{"formula": "amorphous Ta2O5 substrate (OH density 4.7/nm²) after the Ru(EtCp)2 precursor chemisorbs on O-H* and loses one ligand as EtCpH to leave O-Ru(EtCp)*", "case": "reaction Ru(EtCp)* + H2 → RuH* + EtCpH, supercell area of 1.27 nm²", "xc": "r2SCAN+rVV10", "remark": "not checked against measurements; a structure isn't fully relaxed; one patch of a glass that a learned potential made; other bonds change too; the slab has a lower form", "reaction energy from the separated reactants to the separated products [eV]": 4.24, "reaction energy for desorption of the gaseous product [eV]": 4.06}
{"formula": "amorphous InGaZnO4 (cooled at 270 K/ps)", "case": "O atom (bonded to 2 Ga and 1 Zn; to 1 In, 2 Ga and 1 Zn without the defect; 3.44 Å from the defect) at interstitial H (charge -1; as a hydroxyl; nearest metals Ga at 2.5 Å, Zn at 2.6 Å, Zn at 2.7 Å, In at 2.7 Å and Zn at 2.8 Å)", "xc": "LAK on r2SCAN geometries", "remark": "such values missed their lab check; a learned potential made the glass; it may ionize in a larger cell; metals trap two of the electrons, and in HSE06 such forms are almost never as stable as charge +1; includes a lasting rearrangement of the glass", "¹⁷O QCC (C_Q) [MHz]": 3.23}
{"formula": "stack of two MoSSe monolayers with opposing dipoles (S-Mo-Se/Se-Mo-S) in the AbA BcB arrangement", "case": "stacking listed bottom to top, anions in uppercase, under an out-of-plane electric field D/ε0, positive pointing up, fixed atomic positions, step = top minus bottom vacuum potential, excluding the drop of the applied field itself", "xc": "r2SCAN+rVV10", "remark": "not checked against measurements", "potential step at an applied field of 2 V/nm [mV]": 2096.7}
{"formula": "clean (010) face of orthorhombic NiSi (Pnma, shortest axis b)", "case": "surface Ni atom (bonded to 5 Si, and to Al of the adsorbate; 0.1 Å below the adsorbate-free surface's top heavy atom) beside reacted AlMe3 (split into C2H6Al (on Ni and Si) and CH3 (on Si)), surface concentration Γ = 0.89 nm⁻²", "xc": "RPBE ΔSCF on r2SCAN+rVV10 geometries", "remark": "its lab check passed, but had no case like this; the thin slab distorts; the surface is metastable, as it has a lower form; other products may be lower", "E_B(Ni 2p3/2) − E_B(substrate Ni 2p3/2) [eV]": -0.57}
{"formula": "wz-AlN:Be,Hf with 8.33% Be and 8.33% Hf as percentages of all cation sites", "case": "unstressed, disorder represented by a single Al40Be4Hf4N48 quasirandom cell", "xc": "r2SCAN+rVV10", "remark": "the same calculation in HSE06 missed its lab check", "theoretical E_gap (counting any defect levels) [eV]": 3.26}
{"formula": "baddeleyite-type HfO2", "case": "Sc at the Hf position (Sc_Hf), -1 charge state, 1 × 10²⁰ defects per cm³, excluding scattering by free carriers, isotropic average", "xc": "PBEsol (partly with r2SCAN force constants) + T-matrix and Boltzmann transport", "remark": "the same calculation in r2SCAN missed its lab check on dopants that give free carriers; the defect's scattering is probably a little low; the host's anharmonic force constants fit less well than usual", "κ_ph at room temperature for a 20 nm phonon-boundary scattering length [W/m·K]": 5.03, "κ_ph at room temperature for a 100 nm phonon-boundary scattering length [W/m·K]": 7.85, "κ_ph at room temperature for a 1000 nm phonon-boundary scattering length [W/m·K]": 10.9}
{"formula": "gaseous MnOCl2⁻", "case": "quintet, anion of: dichlorooxomanganese", "xc": "ωB97X-D3(BJ)", "internuclear separation R(Mn–O) [Å]": 1.763, "centre-to-ligand Mn–Cl distance [Å]": 2.291, "bond angle ∠(Cl–Mn–Cl) [deg]": 111, "chlorine–manganese–oxygen angle [deg]": 124}
{"formula": "aqueous wet-etch step in which two HF together break the W-O bond of the WO3 model WO2(OH)-OWO2OH", "case": "microsolvated by 3 additional H2O, c(preassociated etchant) = 1 mol/L, entering ligand first adds to the metal center", "xc": "ωB97M-V/C-PCM//B3LYP-D4", "remark": "this method missed its lab check; includes the metal's uptake of water; the metal may hold too few waters; forms with a further bridge, which can be much lower, were left out", "complexation free energy at 25 °C (reactant complex minus separated reactants) [kJ mol⁻¹]": 26.0, "Gibbs free energy of the first intermediate (bond intact, new non-water ligand on the metal) relative to the separated reactants at 25 °C [kJ mol⁻¹]": -57.5, "ΔG(TS2, 3 H transfers) vs. separated reactants at 25 °C [kJ mol⁻¹]": -11.4, "second-intermediate free energy referenced to the free reactants (bond not yet broken, entering group other than water bonded to the metal, 25 °C) [kJ mol⁻¹]": -40.9, "Gibbs free energy of the product complex relative to the separated reactants at 25 °C [kJ mol⁻¹]": -21.8}
{"formula": "Ga-site-doped GaAs (F-43m) with 3.4×10²⁰ C atoms per cm³ (1.56% of that sublattice)", "case": "neutral dopants in a periodic supercell, undoped r2SCAN lattice parameters", "xc": "r2SCAN", "average relative change in lattice parameter for an unconstrained cell [%]": -0.210, "ratio of linear lattice strain to dopant concentration, ε/N [Å³]": -6.11}
{"formula": "cubic BAs", "case": "F at the As position (F_As), charge-neutral defect, F displaced from the lattice site after relaxation", "xc": "HSE06", "remark": "from a small supercell, whose images affect the defect strongly", "distance r(F–B) to the nearest B (counting atoms neighbouring F or its initial position) [Å]": 1.41, "longitudinal spring constant between fluorine and its nearest boron atom among the neighbors of its relaxed and initial positions [eV/Å²]": 20.4, "interatomic distance from F to each of its 2nd to 4th nearest B among the neighbours of F and of its original site [Å]": 2.60, "F–B bond-stretching force constant (2nd to 4th closest B atoms among the neighbours of F and of its original site) [eV/Å²]": 0.4}
{"formula": "hydroxylated α-Al2O3(0001) slab carrying 15.3 bridging OH groups per square nanometer of surface", "case": "Hf atom (in C6H17HfN2O; bonded to O and 2 N, and to 3 O of the surface) of the adsorbed product of the step O-Hf(NEtMe)3* + H2O → O-Hf(NEtMe)2(OH)* + HNEtMe (earlier: Hf(NEtMe)4 binds at O-H and loses NEtMe as HNEtMe), surface concentration Γ = 0.73 nm⁻²", "xc": "PBEsol ΔSCF on r2SCAN+rVV10 geometries", "remark": "not checked against measurements; the product may have lower forms; less sure for a transition metal in a compound", "ΔBE(Hf 4f7/2) vs. Hf bonded to 4 N in Hf(NEtMe)4(g) [eV]": -0.66}
{"formula": "gas-phase reaction CH3NCHC(CH2)OH → CH2CCHNCH2 + H2O", "xc": "r2SCAN+rVV10//PBE0-D3(BJ)", "remark": "the same calculation in ωB97M-V missed its lab check on main-group barriers", "single-step activation enthalpy at 298 K [kJ mol⁻¹]": 320.2}
{"formula": "wurtzite GaN alloyed with Sc at 41.7% of the cation sites", "case": "(0001) growth plane, +3% biaxial strain, one quasi-random Ga28Sc20N48 simulation cell, free of domain walls", "xc": "r2SCAN", "remark": "not checked against measurements", "elastic constant C11 [GPa]": 251, "elastic constant C12 [GPa]": 123, "elastic constant C13 [GPa]": 116, "elastic constant C33 [GPa]": 140, "elastic constant C44 [GPa]": 94}
{"formula": "2×1-reconstructed Si(001), otherwise H-terminated", "case": "reaction Ge2H6(g) → GeH3* + GeH3* (dissociative adsorption) at neighbouring atoms of two dimers in one row (bare Ge and bare Ge), surface supercell of 2.36 nm²", "xc": "r2SCAN+rVV10", "difference in zero-point energy between the transition state and the adsorbed state [eV]": 0.00, "ZPE(TS) − ZPE(separated reactants) [eV]": 0.00, "change in the pre-reaction adsorption energy on including ZPE [eV]": 0.00, "ZPE contribution to the overall reaction energy, from the separated reactants to the product [eV]": 0.04}
{"formula": "a-GaZnO (Ga:Zn = 1:1)", "case": "O atom (neighbours Ga at 1.90 Å (which has 3 O), Zn at 1.93 Å (3 O), Zn at 2.03 Å (4 O), Zn at 2.22 Å (6 O); 2.54 Å from the defect) at an O vacancy (charge +1; the missing O was bonded to 2 Ga and 2 Zn; nearest metals Ga at 1.8 Å, Ga at 1.8 Å, Zn at 2.3 Å, Zn at 2.4 Å and Zn at 3.5 Å)", "xc": "r2SCAN", "remark": "a learned potential made the glass; this form is never the stable one in HSE06", "s-orbital spin population in the atom's PAW sphere [electrons]": 0.009, "n_p↑ − n_p↓ within the atomic PAW sphere [electrons]": 0.081}
{"formula": "AlHI surface species on an Al3Ta(110) slab with aluminum termination", "xc": "rev-vdW-DF2", "remark": "this method missed its lab check", "E_f relative to Al(s) and HI(g) [eV]": -1.68}